With vdW-DF-C09, we obtain for a sheet of LiCrBr4 in P2/m (1 layer) a CBM effective mass of 1.05 mₑ.
Calculations on magnesium germanium nitride in I-42d with rMS-RPBEl yield a CBM effective mass of 0.24 mₑ.
With HSE06+D3, we obtain for a two-dimensional crystal of gallium monochloride in C2/m (1 layer thick) a CBM effective mass of 0.12 mₑ.
Calculations on cesium calcium iodide in R-3c with DFT-PBEsol yield a CBM effective mass of 0.55 mₑ.